DFT results

With PBE, we obtain for GaAuH₂O₄ [Pm] a mean distance between the gallium site and the 7 closest atoms of 2.117 Å.

Calculations on Nb₂CoGaS₂ [Pm] with PBE yield a mean distance between the gallium site and the 7 closest atoms of 2.611 Å.